Simulation summary

HSE06 + one-dimensional multiphonon theory run on monoclinic hafnium(IV) oxide, sulfur–vacancy complex (S_O–Vac_O), at O sites with 3 Hf neighbors (average 2.08 Å) and 3 Hf neighbors (average 2.08 Å), spin moment 1 μB in the +3 charge state and 0 μB in the +2 charge state, with the +2 charge state in a metastable structure (remark: it has rearranged away from the named sites; one charge is never the lowest (negative U); the host also self-traps holes; the repulsion is overstated; such values missed their lab check badly, and real capture can be far faster) finished: direct multiphonon capture cross-section at 300 K (hole capture at charge +2) = 8.4e-19 cm², direct multiphonon capture cross-section at 150 K (hole capture at charge +2) = 2.4e-20 cm², direct multiphonon capture cross-section at 450 K (hole capture at charge +2) = 4.1e-18 cm², direct multiphonon capture coefficient at 300 K (hole capture at charge +2) = 5.5e-12 cm³/s, activation energy of the capture cross-section near 300 K (hole capture at charge +2) = 0.11 eV
binary-encounter-Bethe (BEB) theory on G0W0 levels//ωB97X-D3(BJ) run on gaseous Ta(SH)2, name: bis(sulfanyl)tantalum (remark: not checked against measurements; a ground state's spin is unsure) finished: total electron-impact ionization cross section at 8 eV = 0.188 Å², total electron-impact ionization cross section at 10 eV = 1.05 Å², total electron-impact ionization cross section at 12 eV = 2.44 Å², total electron-impact ionization cross section at 15 eV = 4.95 Å², total electron-impact ionization cross section at 20 eV = 8.55 Å², total electron-impact ionization cross section at 30 eV = 12.6 Å²
r²SCAN+rVV10 with HSE06 band edges run on zinc-blende ZnTe, iridium substituting for zinc (Ir_Zn), growth conditions chosen to minimise the dopant's formation energy, chemical potentials of 0 eV (Ir) and -0.56 eV (Zn) referenced to the elements (remark: not checked against measurements) finished: formation energy with Fermi level at valence band top (charge +2) = 1.78 eV, formation energy with Fermi level at valence band top (charge +1) = 1.96 eV, formation energy with Fermi level at valence band top (charge 0) = 2.41 eV, formation energy with Fermi level at valence band top (charge -1) = 3.76 eV, formation energy with Fermi level at valence band top (charge -2) = 6.01 eV, formation energy with Fermi level in mid gap = 2.41 eV
r²SCAN+rVV10 run on a-SiO₂ (4.1 OH/nm²), loss peak (mostly the O-H stretch of hydrogen-bonded OH bonded to Si) in the infrared difference spectrum (after less before, reacting groups only, field normal to the surface, 20 cm-1 line width) of the step O-H* + Si(nPr)(OMe)3 → O-Si(OMe)3* + C3H8, in-plane cell area of 1.5 nm² (remark: such values missed their lab check in r2SCAN+rVV10; one small patch, and a learned potential made the glass; the product may have lower forms) finished: harmonic wavenumber = 3604 cm-1
HSE06 hybrid DFT run on germanium-I, silicon–vacancy complex (Si_Ge–Vac_Ge), net spin moment: 1 μB for charge -1, 2 μB for charge -2 (remark: the spin is unsure; the pair isn't bound at some charges; such energies were too low in their lab check) finished: vertical emission energy if radiative (electron capture at charge -1) = 0.31 eV, vertical photoionization energy (electron release from charge -2) = 0.46 eV, vertical emission energy if radiative (hole capture at charge -2) = 0.34 eV, vertical photoionization energy (hole release from charge -1) = 0.48 eV
r2SCAN meta-GGA run on P-4m2 Si₃Ge doped with 1.5×10²¹ cm⁻³ Pb (4.17% of the Si sites), ordered-alloy crystal, periodically repeated neutral dopant, C2v site next to 2 Si and 2 Ge, fixed undoped r2SCAN cell (remark: not checked against measurements; another form is close in energy, and other methods may prefer it) finished: mean nearest-neighbor distance of Pb = 2.593 Å, shortest nearest-neighbor distance of Pb = 2.575 Å, longest nearest-neighbor distance of Pb = 2.610 Å, displacement of Pb from the lattice site = 0.00 Å, mean nearest-neighbor distance of the replaced atom in the undoped host = 2.379 Å, mean linear lattice strain if the cell were freed = 0.766 %
HSE06 on r²SCAN geometries run on amorphous Ga-Zn oxide (Ga:Zn = 1:2), H atom (of a hydroxyl; nearest O at 1.027 and 1.45 Å; its O has Zn at 1.91 Å (which has 4 O), Zn at 2.03 Å (4 O), Zn at 2.19 Å (5 O)) at interstitial H (charge -1; as a hydroxyl; nearest metals Zn at 2.2 Å, Zn at 2.4 Å, Zn at 2.5 Å, Zn at 2.6 Å and Zn at 2.7 Å) (remark: such values missed their lab check, which had only other elements; a learned potential made the glass; metals trap two of the electrons, and in HSE06 such forms are almost never as stable as charge +1; includes a lasting rearrangement of the glass) finished: quadrupole coupling C_Q of ²H = 0.133 MHz, field-gradient asymmetry η = 0.17
HSE06 hybrid DFT run on magnesium monoxide (MgO) (Fm3̄m, cubic), boron–lithium complex (B_Mg–Li_Mg), charge -1, spin 1/2, about Cs symmetry, nucleus: O with 6 Mg at 2.04 to 2.12 Å, 4.16 Å from the atom with the most spin, mean of 2 alike finished: isotropic ¹⁷O hyperfine coupling a = -6.02 MHz, axial ¹⁷O hyperfine coupling b (A∥ = a + 2b) = -0.33 MHz, quadrupole coupling eQVzz/h of ¹⁷O = -0.23 MHz, field-gradient asymmetry η = 0.13, net spin on the atom (in its Voronoi cell) = 0.003 electrons, net s spin on the atom (in its PAW sphere) = 0.001 electrons
r²SCAN+rVV10//rev-vdW-DF2 run on reaction SiH3CH3* → CH3* + SiH3* on Si-terminated CoSi2(111) precovered with 5.4 CH3 per nm², in-plane cell area 1.12 nm² (remark: not checked against measurements; the surface itself rearranges; the layer rearranges into a lower form than its reference) finished: reaction energy (each species adsorbed separately) = -0.92 eV
RPBE//rev-vdW-DF2 run on Ru(C6H6)(chd) adsorbed on Al-terminated RuAl(100) precovered with 16.1 H per nm², 1.61 nm² cell, chd: 1,3-cyclohexadiene (remark: the same calculation in rev-vdW-DF2 missed its lab check on clean surfaces; it binds differently on the clean surface) finished: change in adsorption energy from the clean surface (positive if weaker) = -0.29 eV
PBEsol on HSE06 geometries run on wurtzite aluminium nitride (P6₃mc, hexagonal), hafnium–scandium complex (Hf_Al–Sc_Al), charge -1, spin 1, about Cs symmetry, nucleus: Al with 4 N at 1.84 to 1.89 Å, 3.24 Å from the atom with the most spin, mean of 2 alike finished: quadrupole coupling eQVzz/h of ²⁷Al = 2.58 MHz, net spin on the atom (in its Voronoi cell) = 0.013 electrons
DD-r²SCAN run on hafnon (hafnium(IV) silicate), nickel substituting for hafnium (Ni_Hf), net spin moment: 3 μB for charge +1, 2 μB for charge 0 (remark: such values missed their lab check) finished: vertical emission energy if radiative (electron capture at charge +1) = 6.17 eV, vertical photoionization energy (electron release from charge 0) = 8.17 eV, vertical emission energy if radiative (hole capture at charge 0) = 0.41 eV, vertical photoionization energy (hole release from charge +1) = 2.42 eV
HSE06 ΔSCF on r²SCAN+rVV10 geometries run on clean β-Si₃N₄(101̄0) surface, N atom (bonded to 2 H and C, and to Si of the surface) of intact adsorbed aniline, coverage = 0.76/nm2 (remark: its lab check passed, but had no case like this; at best metastable, as a reacted form is lower; a bond of the surface opens) finished: core-level N 1s binding energy (from the vacuum level of the adsorbate-free surface, calibrated to one measured line) = 408.70 eV, core-level N 1s binding-energy shift (relative to the substrate's own line) = 5.11 eV
HSE06 hybrid DFT run on C (Fd-3m), Na on C's site, charge -2, spin 1/2, about C3v symmetry, nucleus: C with 4 C at 1.52 to 1.55 Å, 2.23 Å from the atom with the most spin, mean of 3 alike finished: isotropic ¹³C hyperfine coupling a = 44.9 MHz, axial ¹³C hyperfine coupling b (A∥ = a + 2b) = 4.59 MHz, net spin on the atom (in its Voronoi cell) = 0.039 electrons, net s spin on the atom (in its PAW sphere) = 0.006 electrons, net p spin on the atom (in its PAW sphere) = 0.021 electrons
TASK run on V_Ge near the HfO₂/Ge(001) interface, Ge region, 7.5 Å from its upper (001) boundary with HfO₂ (interface no. 1), 4 Ge in the site's first coordination shell (remark: one site in one model; one charge is only metastable; includes a wider rearrangement of the stack; a nearby site is lower; a lower state of another sort isn't counted; the same calculation in HSE06 missed its lab check) finished: transition level above valence band of Ge (+1/0) = -0.38 eV
DD-PBE0 on HSE06 geometries run on wurtzite gallium mononitride, magnesium–manganese complex (Mg_Ga–Mn_Ga), charge -1, spin 2, about Cs symmetry, nucleus: Ga with 4 N at 1.92 to 1.95 Å, 3.21 Å from the atom with the most spin, mean of 2 alike (remark: the isotropic part lacks core polarization) finished: isotropic ⁶⁹Ga hyperfine coupling a = 13.9 MHz, axial ⁶⁹Ga hyperfine coupling b (A∥ = a + 2b) = 0.93 MHz
B3LYP-D4/C-PCM run on first transition state of the OH⁻ (with N(CH₃)₄⁺) cleavage of the Ge-Si bond in GeH(OH)₂-SiH₃, a cluster model of SiGe, in water, 3 further explicit waters, etchant at 1 mol/L, its parts already together, associative path; at this point: Ge-O forms and 2 H transfers finished: Ge-Si distance (bond to the leaving group) = 2.380 Å, magnitude of the imaginary frequency = 875 cm-1, Ge-O distance (forming bond) = 2.462 Å, angle between the forming bond and the bond to the leaving group = 78 degrees
LC-ωPBE-D3(BJ)/SMD//B3LYP-D4 run on aqueous-phase oxidation of Si(GeH₃)₃-GeH₃ (a cluster representing SiGe) at the Si-Ge bond by the ClO⁻ ion, one-step oxidation, [etchant] = 1 M, 3 extra explicit H2O (remark: this method missed its lab check) finished: Gibbs energy of the reactant complex relative to the separated reactants (25 °C) = 26.8 kJ/mol, Gibbs energy of the transition state relative to the separated reactants (Si-O forms, Ge-O forms, Si-Ge breaks and O-Cl breaks, 25 °C) = 102.1 kJ/mol, Gibbs energy of the product complex relative to the separated reactants (25 °C) = -347.2 kJ/mol
ωB97M-V//ωB97X-D3(BJ) run on gas-phase dissociation Pd(NH2)(acac) → Pd(acac) + NH2, acac: acetylacetonato (remark: not checked against measurements) finished: bond dissociation energy at 0 K = 2.06 eV
r2SCAN meta-GGA run on wurtzite beryllium monoxide (P6₃mc, hexagonal), migration of the gallium interstitial, path: the lowest for long-range travel within one plane, charge +3 (remark: not checked against measurements) finished: lowest principal value of the saddle's elastic dipole less the ground state's orientation average (positive if it expands the crystal) = -0.3 eV, middle principal value of the saddle's elastic dipole less the ground state's orientation average (positive if it expands the crystal) = 2.9 eV, highest principal value of the saddle's elastic dipole less the ground state's orientation average (positive if it expands the crystal) = 5.9 eV
r2SCAN meta-GGA run on amorphous 1:1:2 indium-gallium-zinc oxide, O atom (bonded to 2 Ga and 2 Zn; 3.76 Å from the defect) at an O vacancy with one H 4.8 Å away (charge -1; as H on metal; the missing O was bonded to 1 In and 2 Zn; the metals nearest to the vacant site are In at 1.4 Å, Zn at 2.0 Å, Zn at 2.5 Å, Zn at 3.1 Å and Zn at 3.3 Å) (remark: such values missed their lab check; a learned potential made the glass; metals trap two of the electrons, and in HSE06 such forms are almost never as stable as charge +1) finished: quadrupole coupling C_Q of ¹⁷O = 3.19 MHz, field-gradient asymmetry η = 0.24
rev-vdW-DF2//r²SCAN+rVV10 run on OH-terminated α-Al₂O₃(0001) with a bridging-OH coverage of 15.3 per nm², reaction O-AlMe(OiPr)* + O3 → O-AlMe(OCMe2-OOOH)* (oxidant's insertion; following O-H* + AlMe2(OiPr) → O-AlMe(OiPr)* + CH4; the grafted Al is bonded to one O and one OH of the surface), A = 1.37 nm² per surface cell (remark: not checked against measurements) finished: reaction energy (from the separated reactants to the product) = -2.23 eV, reaction energy (from the separated reactants to the product, at the best site found) = -2.38 eV
HSE06 hybrid DFT run on Al₄AsSb₃ (P4̄3m, cubic), gadolinium substituting for aluminum (Gd_Al), chemically ordered alloy finished: only stable charge = 0.00 e
r²SCAN+rVV10 run on otherwise clean InSb(110), reaction CH3* → CH3(g) (desorption of a radical) at a surface In atom, a neighbouring Sb bears nothing, 1.80 nm² cell (remark: not checked against measurements) finished: desorption energy = 1.17 eV